[r²SCAN + spin-orbit coupling] C₁₄H₁₆ (P1̄): spin-splitting energy ΔE (VB) = 0.00 meV, valence-band spin-splitting coefficient α = 0.00 eV Å, magnitude of the conduction-band spin splitting = 0.00 meV, conduction-band spin-splitting coefficient α = 0.00 eV Å
[r²SCAN + spin-orbit coupling] La₄O₁₂Ti₃ (P1̄): spin-splitting energy ΔE (VB) = 0.00 meV, valence-band spin-splitting coefficient α = 0.00 eV Å, magnitude of the conduction-band spin splitting = 0.00 meV, conduction-band spin-splitting coefficient α = 0.00 eV Å
[r²SCAN + spin-orbit coupling] CsSb (P2₁2₁2₁): spin-splitting energy ΔE (VB) = 15 meV, valence-band spin-splitting coefficient α = 0.19 eV Å, magnitude of the conduction-band spin splitting = 13 meV, conduction-band spin-splitting coefficient α = 0.19 eV Å
[r²SCAN + spin-orbit coupling] chrysene (C₁₈H₁₂): spin-splitting energy ΔE (VB) = 0.00 meV, valence-band spin-splitting coefficient α = 0.00 eV Å, magnitude of the conduction-band spin splitting = 0.00 meV, conduction-band spin-splitting coefficient α = 0.00 eV Å
[r²SCAN + spin-orbit coupling] SrTi4(AsO4)6 (R-3): spin-splitting energy ΔE (VB) = 0.00 meV, valence-band spin-splitting coefficient α = 0.00 eV Å, magnitude of the conduction-band spin splitting = 0.00 meV, conduction-band spin-splitting coefficient α = 0.00 eV Å
[r²SCAN + spin-orbit coupling] BaCa2Zr2O7 (Imm2): spin-splitting energy ΔE (VB) = 0.00 meV, magnitude of the conduction-band spin splitting = 2 meV, conduction-band spin-splitting coefficient α = 0.06 eV Å
[r²SCAN + spin-orbit coupling] Cs₂GeS₃ (C2/m): spin-splitting energy ΔE (VB) = 0.00 meV, valence-band spin-splitting coefficient α = 0.00 eV Å, magnitude of the conduction-band spin splitting = 0.00 meV, conduction-band spin-splitting coefficient α = 0.00 eV Å
[r²SCAN + spin-orbit coupling] Ca(OH)I·4H₂O (P1̄): spin-splitting energy ΔE (VB) = 0.00 meV, valence-band spin-splitting coefficient α = 0.00 eV Å, magnitude of the conduction-band spin splitting = 0.00 meV, conduction-band spin-splitting coefficient α = 0.00 eV Å
[r²SCAN + spin-orbit coupling] half-Heusler NiSnTh: spin-splitting energy ΔE (VB) = 0.00 meV, magnitude of the conduction-band spin splitting = 0.00 meV
[r²SCAN + spin-orbit coupling] C₁₃H₉CdNO₄ (C2/c): spin-splitting energy ΔE (VB) = 0.00 meV, valence-band spin-splitting coefficient α = 0.00 eV Å, magnitude of the conduction-band spin splitting = 0.00 meV, conduction-band spin-splitting coefficient α = 0.00 eV Å
[r²SCAN + spin-orbit coupling] F₃OSb (Cmcm): spin-splitting energy ΔE (VB) = 0.00 meV, valence-band spin-splitting coefficient α = 0.00 eV Å, magnitude of the conduction-band spin splitting = 0.00 meV, conduction-band spin-splitting coefficient α = 0.00 eV Å
[r²SCAN + spin-orbit coupling] F₈Ge₂Si (C2/m): spin-splitting energy ΔE (VB) = 0.00 meV, valence-band spin-splitting coefficient α = 0.00 eV Å, magnitude of the conduction-band spin splitting = 0.00 meV, conduction-band spin-splitting coefficient α = 0.00 eV Å
[r²SCAN + spin-orbit coupling] ordered Zr₀.₅Ti₀.₅O₂ (P1): spin-splitting energy ΔE (VB) = 0.00 meV, magnitude of the conduction-band spin splitting = 6 meV
[r²SCAN + spin-orbit coupling] F₆IKRb₂ (P1̄): spin-splitting energy ΔE (VB) = 0.00 meV, valence-band spin-splitting coefficient α = 0.00 eV Å, magnitude of the conduction-band spin splitting = 0.00 meV, conduction-band spin-splitting coefficient α = 0.00 eV Å
[r²SCAN + spin-orbit coupling] F₅PdRb₃ (P4/mbm): spin-splitting energy ΔE (VB) = 0.00 meV, valence-band spin-splitting coefficient α = 0.00 eV Å, magnitude of the conduction-band spin splitting = 0.00 meV, conduction-band spin-splitting coefficient α = 0.00 eV Å
[r²SCAN + spin-orbit coupling] K5(PO4)F2 (Amm2): spin-splitting energy ΔE (VB) = 0.00 meV, magnitude of the conduction-band spin splitting = 0.00 meV
[r²SCAN + spin-orbit coupling] Rb3PbMg2Cl9 (P-3m1): spin-splitting energy ΔE (VB) = 0.00 meV, valence-band spin-splitting coefficient α = 0.00 eV Å, magnitude of the conduction-band spin splitting = 0.00 meV, conduction-band spin-splitting coefficient α = 0.00 eV Å
[r²SCAN + spin-orbit coupling] BeCl₄Sn (Pmn2₁): spin-splitting energy ΔE (VB) = 17 meV, magnitude of the conduction-band spin splitting = 66 meV, conduction-band spin-splitting coefficient α = 0.38 eV Å
[r²SCAN + spin-orbit coupling] F₈KPaTl₂ (I4̄m2): spin-splitting energy ΔE (VB) = 7 meV, magnitude of the conduction-band spin splitting = 0.00 meV
[r²SCAN + spin-orbit coupling] La3AgO6 (P2/m): spin-splitting energy ΔE (VB) = 0.00 meV, valence-band spin-splitting coefficient α = 0.00 eV Å, magnitude of the conduction-band spin splitting = 0.00 meV, conduction-band spin-splitting coefficient α = 0.00 eV Å
[r²SCAN + spin-orbit coupling] Bi3GaS6 (Cmc21): spin-splitting energy ΔE (VB) = 12 meV, valence-band spin-splitting coefficient α = 0.15 eV Å, magnitude of the conduction-band spin splitting = 640 meV
[r²SCAN + spin-orbit coupling] F₅Fr (C2/c): spin-splitting energy ΔE (VB) = 0.00 meV, valence-band spin-splitting coefficient α = 0.00 eV Å, magnitude of the conduction-band spin splitting = 0.00 meV, conduction-band spin-splitting coefficient α = 0.00 eV Å
[r²SCAN + spin-orbit coupling] C34H22N6O14Zn4 (P-1): spin-splitting energy ΔE (VB) = 0.00 meV, valence-band spin-splitting coefficient α = 0.00 eV Å, magnitude of the conduction-band spin splitting = 0.00 meV, conduction-band spin-splitting coefficient α = 0.00 eV Å
[r²SCAN + spin-orbit coupling] Br₈In₂PaRb (P2/m): spin-splitting energy ΔE (VB) = 0.00 meV, valence-band spin-splitting coefficient α = 0.00 eV Å, magnitude of the conduction-band spin splitting = 0.00 meV, conduction-band spin-splitting coefficient α = 0.00 eV Å
[r²SCAN + spin-orbit coupling] F₄InK₃ (Pmn2₁): spin-splitting energy ΔE (VB) = 0.00 meV, magnitude of the conduction-band spin splitting = 9 meV, conduction-band spin-splitting coefficient α = 0.17 eV Å
[r²SCAN + spin-orbit coupling] Br₂CdO₂PbSr (Cm): spin-splitting energy ΔE (VB) = 3 meV, valence-band spin-splitting coefficient α = 0.08 eV Å, magnitude of the conduction-band spin splitting = 120 meV
[r²SCAN + spin-orbit coupling] CH₃Cl₃Te (P2₁/c): spin-splitting energy ΔE (VB) = 0.00 meV, valence-band spin-splitting coefficient α = 0.00 eV Å, magnitude of the conduction-band spin splitting = 0.00 meV, conduction-band spin-splitting coefficient α = 0.00 eV Å
[r²SCAN + spin-orbit coupling] LuHSe (P-6m2): spin-splitting energy ΔE (VB) = 0.00 meV, magnitude of the conduction-band spin splitting = 0.00 meV
[r²SCAN + spin-orbit coupling] BaMgHgF6 (Imma): spin-splitting energy ΔE (VB) = 0.00 meV, valence-band spin-splitting coefficient α = 0.00 eV Å, magnitude of the conduction-band spin splitting = 0.00 meV, conduction-band spin-splitting coefficient α = 0.00 eV Å
[r²SCAN + spin-orbit coupling] BiSb₃Te₆ (R3̄m): spin-splitting energy ΔE (VB) = 0.00 meV, valence-band spin-splitting coefficient α = 0.00 eV Å, magnitude of the conduction-band spin splitting = 0.00 meV, conduction-band spin-splitting coefficient α = 0.00 eV Å
[r²SCAN + spin-orbit coupling] CsRb3Cl4 (Pm-3m): spin-splitting energy ΔE (VB) = 0.00 meV, valence-band spin-splitting coefficient α = 0.00 eV Å, magnitude of the conduction-band spin splitting = 0.00 meV, conduction-band spin-splitting coefficient α = 0.00 eV Å
[r²SCAN + spin-orbit coupling] Ca₂CeH₈ (Immm): spin-splitting energy ΔE (VB) = 0.00 meV, valence-band spin-splitting coefficient α = 0.00 eV Å, magnitude of the conduction-band spin splitting = 0.00 meV, conduction-band spin-splitting coefficient α = 0.00 eV Å